First-principles data

According to DFT (r2SCAN), Y2Sc2CSb2 in I4/mmm has a magnitude of the spin contribution to the scandium magnetic moment in the presence of SOC of 0.17 μB and a net spin moment with SOC of 1.45 μB per formula unit.
At the DFT (r2SCAN) level, Ta5Cr4Fe in P4/mmm shows a magnitude of the spin contribution to the chromium magnetic moment in the presence of SOC of 0.96 μB and a magnitude of the spin contribution to the iron magnetic moment in the presence of SOC of 1.28 μB.